First-principles data

r2SCAN with spin–orbit coupling run on AgInF4 (space group P21/c), n-type carriers finished: Seebeck coefficient at 600 K (doping 1e+18 per cm³) = -487 μV/K, Seebeck coefficient at 600 K (doping 1e+19 per cm³) = -291 μV/K, Seebeck coefficient at 600 K (doping 1e+20 per cm³) = -118 μV/K
r2SCAN with spin–orbit coupling run on Cs2Se3 (space group Cmc21) (remark: The undoped crystal's own electrons and holes change the coefficient by 10 μV/K or more up to 10¹⁹ per cm³ at 900 K, and the second set's often at heavier doping and lower temperature too. Those values, of which some even have their sign reversed, hang on the gap, and on giving electrons and holes the same relaxation time. r2SCAN usually makes a gap too narrow. HSE06 gives these bands a gap of 1.63 eV) finished: undoped Seebeck coefficient (600 K) = -785 μV/K, undoped Seebeck coefficient (900 K) = -573 μV/K
r²SCAN run on Na4Mg(SCN)6 (space group P-31c) finished: rms displacement along one axis at 298 K (Na) = 0.189 Å, rms displacement along one axis at 298 K (Mg) = 0.134 Å, rms displacement along one axis at 298 K (C) = 0.147 Å, rms displacement along one axis at 298 K (N) = 0.168 Å, rms displacement along one axis at 298 K (S) = 0.172 Å
r2SCAN+U run on Ba2CoInO5 (space group P21), T/K = 300 finished: median speed (heat carriers along the best direction) = 1.7 km/s, median lifetime (heat carriers along the best direction) = 5.4 ps